a free-standing (111) film of 5 cation layers cut from polar orthorhombic (Pca21) ZrO2, polar axis c, with 3 H2O taken up on each face and 1 × (H⁺ taken off on the positive face and H⁺ added on the negative face) per 46 Å² cell
functional: LDA on r2SCAN+rVV10 geometries
remark: not checked against measurements; sensitive to the arrangement of H
vacuum level difference between the polar faces (positive minus negative): -0.46 eV

unsupported (101) nanosheet comprising 8 cationic layers of orthorhombic Pca21-Hf$_{0.5}$Zr$_{0.5}$O$_{2}$, polar axis c, Hf and Zr in alternate planes, at +3% biaxial strain, with 1 × (OH⁻ added on the positive face and H⁺ added on the negative face) per 39 Å² cell
functional: r2SCAN+rVV10
remark: not checked against measurements; sensitive to the arrangement of H
vacuum level difference between the polar faces (positive minus negative): 1.65 eV
ionization potential change ΔI compared with the bare slab (bulk valence band top to vacuum level, both faces averaged): 0.24 eV

unsupported (001) nanosheet comprising 6 cationic layers of orthorhombic Pca21-HfO$_{2}$, polar axis c, with 4 H2O taken up on each face and 1 × (H⁺ taken off on the positive face and H⁺ added on the negative face) per 26 Å² cell
functional: HSE06 on r2SCAN+rVV10 geometries
remark: not checked against measurements; some molecules are loosely bound and turn easily; sensitive to the arrangement of H
vacuum level difference between the polar faces (positive minus negative): 0.07 eV